Computed values

Formula & Symmetry & Theory & net spin moment [μB/atom] \\
\hline
CoCu$_{3}$ & P-6m2, #187 & rSCAN & 0.46 \\
PdNi$_{2}$Sn$_{2}$ & Pmma, #51 & PBE & 0.00 \\